Si-site Bi (Bi_Si) in alpha-quartz SiO2 (P3221, #154) (lowest-energy structure taken separately for each charge) was studied in DD-r2SCAN (remark: a doubtful state; not checked against measurements), where its transition level above valence band (0/-1) equals 4.88 eV, its pressure coefficient of the transition level's height above the valence band (0/-1) equals 82 meV/GPa and its pressure coefficient of the transition level's depth below the conduction band (0/-1) equals 47 meV/GPa.

A Zn interstitial defect (Zn_i) in zinc-blende SiGe (ordered alloy, lowest-energy configuration for each charge state) was studied in DFT-HSE06 (remark: not checked against measurements), where its transition level above valence band (+2/+1) equals 0.14 eV, its pressure coefficient of the transition level's height above the valence band (+2/+1) equals 0 meV/GPa and its pressure coefficient of the transition level's depth below the conduction band (+2/+1) equals -18 meV/GPa.

The N–H complex (N_O–H_i) in monoclinic HfO2 (P21/c, #14) (lowest-energy structure taken separately for each charge) was studied in DD-r2SCAN (remark: not checked against measurements), where its transition level above valence band (+2/0) equals 1.94 eV, its pressure coefficient of the transition level's height above the valence band (+2/0) equals -4 meV/GPa and its pressure coefficient of the transition level's depth below the conduction band (+2/0) equals 12 meV/GPa.

Within r2SCAN+rVV10, substitutional defect Ti_Mo in an unsupported 2H-MoS2 sheet one monolayer thick (remark: such values missed their lab check) is found to have a transition level above valence band (-1/-2) of 1.72 eV, a transition level below conduction band (-1/-2) of 0.05 eV and a transition level relative to the vacuum level (-1/-2) of -4.44 eV.